DFT results

According to hybrid DFT (HSE06), a B interstitial in cubic GaAs has a minimum B–Ga interatomic distance in charge state +1 of 1.94 angstrom and a minimum B–Ga interatomic distance in charge state -1 of 1.98 angstrom.